Calculated properties

Compound	Case	Functional	Remark	Shortest bond length Ga-C [Å]	Longest bond length Ga-C [Å]	Shortest bond length Ga-O (to the surface) [Å]	Longest bond length Ga-O (to the surface) [Å]	Height above the adsorbate-free surface's top heavy atom [Å]
α-cristobalite SiO2(101) with 4.9 Q³ silanols/nm²	Ga atom (in C2H4Ga; bonded to 2 C, and to 2 O of the surface) of the adsorbed product of the step O-GaEt2* → O-Ga(CH2CH2)* + C2H6 (earlier: GaEt3 binds at O-H and loses Et as C2H6), adsorption density 0.61 nm⁻²	r2SCAN+rVV10	the product may have lower forms	1.90	1.97	1.79	2.10	0.9